Simulation summary

Ge<sub>2</sub>SiN<sub>4</sub> (space group Cc), -1.5% biaxial strain parallel to (001) by PBE+D3(BJ) -> electron band mass 0.31 m_e
AgAlSi<sub>2</sub>N<sub>4</sub> (space group I-4) by PBE+D3(BJ) -> electron band mass 0.33 m_e